First-principles data

Crystal & Space group & System & Theory & Remark & Result \\
\hline
CrPtTe$_{2}$ & P$\bar{3}$m1, No. 164 & (10$\bar{1}$0)-oriented surface, 10.9 Å thick film & DFT-PBEsol & doubtful: the cells may differ in a second way, such as a distortion that only some of them made, so their differences needn't come from the stated change & density of states within about 0.2 eV of the Fermi energy 0.454 states/eV per atom; DOS spin polarization near E$_{F}$ 24.00 %; maximum spin magnetic moment on a single atom 3.467 Bohr magnetons \\
YRu$_{2}$Si$_{2}$ & I4/mmm, No. 139 & (1 0 0)-oriented surface, 6.2 Å thick film & WC & doubtful: the average over energy may be far from the value at the Fermi level itself, and can even change the other way & density of states within about 0.2 eV of the Fermi energy 0.691 states/eV per atom \\